Simulation summary

crystal, symmetry, case, method, calculated bandgap [eV]
ordered Sc0.5Al0.5N, P-4m2, on the lattice of GaAlN2, GW (G0W0 from PBE), 3.05